Crystal, Space group, Functional, Remark, Result
L10 NiMn, "P4/mmm, no. 123", PBEsol, -, "density of electronic states g(E) within roughly 0.4 eV on either side of the Fermi level 0.786 states/eV per atom; spin polarisation near the Fermi level -43.43 %; highest spin moment of any atom 3.435 μB; E_MCA (positive: easy axis, negative: easy plane) -0.003 meV atom⁻¹; MCA energy density (+ easy axis, − easy plane) -0.039 MJ/m³; element-resolved orbital moment for the most magnetic element 0.011 μB"
TiCo3, I4/mmm, TASK, doubtful, net magnetization 0.86 μ_B/atom